First-principles data

Compound	Space group	System	Theory	Remark	Result
Ba$_{3}$As$_{2}$S$_{8}$	#164	(0001) biaxial strain, ε = -1.5%	PET-MAD-S 1.6+D3(BJ) (machine-learned potential)	-	volume 25.8 A^3/atom
ordered Cs$_{0.75}$K$_{0.25}$F	#160	-	EV93	doubtful	hole conductivity effective mass (directional harmonic mean) 2.162 m_e
CCl3F3Si	C2/m	-	rVV10	-	computed band-gap energy 5.76 eV
NaLi$_{3}$ZrSe$_{2}$S$_{2}$	#35	-	vdW-DF-cx	doubtful	average electron effective mass 1.08 m_e